DFT results

crystal, symmetry, case, theory, workfunction [eV]
HfW2O6, P21/c, (11-1) surface, r2SCAN, 4.95
LaIn3(111), "Pm-3m, #221", -, r2SCAN, 3.62
MgNi2Ge(001), "Pnma, #62", spin polarisation off, r2SCAN, 4.21
Eu2Pd6Si(20-25), "R-3m, #166", -, r2SCAN, 3.89